According to r2SCAN, a film, in (110) orientation, of InPtY2 (about 10 Å thick (on the ordered crystal's own axes), with Cd for the outermost In) has a WF of 3.4 eV.
According to HSE12s, a (100)-oriented tetragonal SnIn2ZnSr surface (#107) (7.1 Å film) (remark: doubtful: it includes the strain energy of another functional's geometry) has a surface energy γ of 0.5 J/m^2.
At the r²SCAN+rVV10 level, the (101) surface of Zr4CuGa (P4/mcc) (8.1 Å film) shows a surface energy γ of 1.9 J/m^2.
According to HSE06, Ti substituting for Ta (site 2 of 2) in ZrTa4C5 (I4/mmm) (1 in 20) has a density of states N(E) averaged over approximately EF ± 0.4 eV of 0.246 states/eV per atom.
At the PBEsol+U level, neutral interstitial hydrogen in monoclinic VZrO4 (#13) (24-atom cell) shows a total spin moment ms of the cell of 5 μB and a largest single-site spin moment (m_max) of 1.761 μB.
According to PBEsol, the (101) surface of Ca4InSb (P4/mmm) (17.2 Å film) has an ionisation energy of 1.5 eV.
According to LDA+U, a (100)-oriented tetragonal GaCuSr2O3S surface (#129) (3.8 Å film) (remark: doubtful: it includes the strain energy of another functional's geometry) has a surface energy γ of 1.2 J/m^2.
At the TASK level, manganese incorporated on the scandium sublattice in 2H-CuScO2 (#194) (1 in 8) shows a total spin moment ms of the cell of 4 μB and a largest single-site spin moment (m_max) of 4.093 μB.
According to r2SCAN, a (110)-oriented monoclinic CaPSe3 surface (#14) (9.0 Å film) has an electron affinity (EA) of 4.8 eV.
At the PET-MAD-S 1.6 (machine-learned potential) level, Sc2PtSn (P21/m) shows an atomic volume of 21 Å3/atom.
At the r2SCAN level, a neutral platinum monovacancy in tetragonal Cu6PdPt (#123) (32-atom cell, from the pure elements) shows a defect formation energy of 2.0 eV.
At the PET-MAD-S 1.6 (machine-learned potential) level, tetragonal SnGe2 (#141) shows an atomic volume of 27 Å3/atom.